With BEEF-vdW, we obtain for cubic AlFeMnW [F-43m, #216] a density of states N(E) averaged over approximately EF ± 0.4 eV of 0.425 states/eV per atom.